Calculated properties

When PbTe (Fm-3m) is measured, the transverse speed of sound is 1610 m/s (rock-salt, ultrasonic) and the Debye temperature is 130 K (calorimetric). According to LDA, rock-salt PbTe (Fm-3m) has a transverse speed of sound in a polycrystal of 1.860 km/s and an elastic Debye temperature of 193.1 K.
At the PBE+D3(BJ) level, orthorhombic InAlAsP (Pmm2) shows a transverse speed of sound in a polycrystal of 2.881 km/s and an elastic Debye temperature of 330.6 K.